Simulation summary

At the DFT (r2SCAN) level, scandium digermanide in Cmcm, orthorhombic shows a V/N of 18.4 A^3/atom. At the SOGGA level, HgBe₃S₃Te in R3m, rhombohedral (remark: without LO-TO splitting) shows a highest optical phonon frequency at Γ of 631 cm-1. According to SevenNet-0 (machine-learned potential), Li₂C₂N₂SeS in P1, triclinic (P1 ordered phase, 67% dissimilar pairs) has an E_f of -0.37 eV per atom. At the DFT (r2SCAN) level, GeSi₅ in P3m1, trigonal shows a D_calc of 2.877 g/cc, a mean nearest-neighbor separation of 2.365 Å, a unit cell dimension a of 3.853 Å, a cell length c of 19.12 Å and a mean bond length between the Ge site and its 4 nearest neighbours of 2.385 Å. At the PET-OMAD-S (machine-learned potential) level, ScHfSb in P4/nmm, tetragonal shows a bulk modulus B0 of 89 GPa. According to DFT (r2SCAN), MgCoSn2O6 in R3 has a V/N of 11.3 A^3/atom. According to vdW-DF3-opt1, Pt₂Ge₃ in P3̄m1, trigonal has a V/N of 17.8 A^3/atom. At the DFT (PBEsol) level, Ir₇Pt in Fmm2, orthorhombic shows a D_calc of 22.42 g/cc, a mean nearest-neighbor separation of 2.703 Å, a unit cell dimension a of 5.443 Å, a cell length b of 8.894 Å, a cell length c of 9.429 Å and a mean bond length between the Ir site and its 12 nearest neighbours of 2.721 Å.